{"compound": "plumboselite (Pb₃O₂(SeO₃))", "space_group": "No. 36", "method": "r2SCAN+rVV10", "ρ_calc [g cm⁻³]": 8.08, "cohesion energy [eV per atom]": 4.15, "observed": "density = 7.98 g/cm³ (orthorhombic, X-ray density)"}
{"compound": "Mo₃NiB₃", "space_group": "No. 63", "method": "r²SCAN", "net spin moment [μB/atom]": 0.0}
{"compound": "Be₆B₂O₉", "space_group": "No. 1", "method": "r²SCAN", "ρ_calc [g cm⁻³]": 3.10, "ΔE vs. competing phases [meV/atom]": 26, "cohesion energy [eV per atom]": 6.41}
{"compound": "MnSnTe5", "space_group": "I-4", "method": "r2SCAN+rVV10", "formation energy [eV per atom]": -0.2}
{"compound": "NiTcO₃", "space_group": "No. 148", "method": "r2SCAN+U fit to orders", "MFA antiferromagnetic transition temperature T_N by energy-mapping analysis [K]": 928}
{"compound": "BaSe", "space_group": "No. 194", "method": "r2SCAN+rVV10", "formation energy [eV per atom]": -2.3, "observed": "BaSe (Fm-3m): formation enthalpy = -89 kcal/mol (298.15 K)"}
{"compound": "BaTiSeS₂", "space_group": "No. 20", "method": "HSE", "atomic volume [Å3/atom]": 24}
{"compound": "Zr₅ZnGa₂", "space_group": "No. 140", "method": "r²SCAN", "ρ_calc [g cm⁻³]": 6.87, "ΔE vs. competing phases [meV/atom]": 12, "cohesion energy [eV per atom]": 4.92, "density of states at the Fermi level [per eV per atom]": 0.51}
{"compound": "Li₂MnCl₆", "space_group": "No. 136", "method": "GGA-PBE", "atomic volume [Å3/atom]": 21}
{"compound": "Fe₂BeSi₂", "space_group": "No. 123", "method": "r2SCAN+rVV10", "atomic volume [Å3/atom]": 11}
{"compound": "YNbPd₂Sn₂", "space_group": "No. 122", "method": "r²SCAN", "ρ_calc [g cm⁻³]": 8.05, "ΔE vs. competing phases [meV/atom]": 15, "cohesion energy [eV per atom]": 4.89}
{"compound": "LaOs2B2", "space_group": "I4/mmm", "method": "r²SCAN", "elastic shear modulus [GPa]": 51, "elastic modulus (E) [GPa]": 135}
{"compound": "Ba₂PI", "space_group": "No. 166", "method": "r²SCAN", "high-frequency dielectric constant ε∞ (r2SCAN)": 5.33}
{"compound": "K₂HfS₃", "space_group": "No. 12", "method": "G0W0@r2SCAN, before the exciton", "calculated QP gap Eg (G₀W₀, no e–h interaction) [eV]": 4.05}
{"compound": "LuAcCl₆", "space_group": "No. 84", "method": "r2SCAN+rVV10", "calculated E_gap [eV]": 4.9}
{"compound": "Ca2CdPb", "space_group": "Fm-3m", "method": "r²SCAN", "bulk elastic modulus [GPa]": 37}
{"compound": "TiOCl", "space_group": "Pmmn", "system": "transition: Néel", "method": "r2SCAN+rVV10 fit to orders", "θCW (fit to energies of magnetic configurations) [K]": -169, "width of the magnon spectrum from mapping the energies of magnetic orders onto a spin model [meV]": 97}
{"compound": "Li₄FeO₅", "space_group": "No. 87", "method": "r2SCAN+U", "net spin moment [μB/atom]": 0.2}
{"compound": "MgGa₂Te₄", "space_group": "No. 166", "method": "HSE06 with spin-orbit coupling", "offset of the lowest direct bandgap above the fundamental bandgap (HSE06 hybrid functional with spin–orbit interaction) [eV]": 0.00, "SOC-induced band gap narrowing (HSE06) [eV]": 0.27}
{"compound": "LiTiPtGa", "space_group": "No. 129", "method": "r²SCAN", "atomic volume [Å3/atom]": 15}
{"compound": "CeZr4N5", "space_group": "R-3m", "method": "GGA-PBE", "formation energy [eV per atom]": -1.7}
{"compound": "CeNi₂As₂", "space_group": "No. 139", "method": "r²SCAN", "ρ_calc [g cm⁻³]": 8.08, "ΔE vs. competing phases [meV/atom]": 39, "cohesion energy [eV per atom]": 4.67, "density of states at the Fermi level [per eV per atom]": 0.39}
{"compound": "KMnP", "space_group": "P4/nmm", "method": "r²SCAN", "formation energy [eV per atom]": -0.7}
{"compound": "La₂Ru₂Cl", "space_group": "No. 187", "method": "r2SCAN+rVV10", "remark": "the magnetic order is undecided", "max. atomic moment [μB]": 0.64, "net magnetization [T]": 0.12, "magnitude of the spin polarisation of the Fermi-level density of states [%]": 3, "energy by which FM order is favored over the best competing order [meV per magnetic atom]": 1}